Simulation summary

ordered In₀.₁₂₅Ga₀.₅Al₀.₃₇₅N (R3m, rhombohedral) by HSE06 → V/N 11.5 Å3/atom
V₃HfCN₃ (I4mm, tetragonal) by PBEsol → V/N 9.4 Å3/atom
MnAl₂ intermetallic (P4/mmm, tetragonal) by PBEsol → V/N 15.6 Å3/atom
In₄N₃As (P3m1, trigonal), under uniaxial strain of -1.2% in the [0001] direction by PBEsol → V/N 18.0 Å3/atom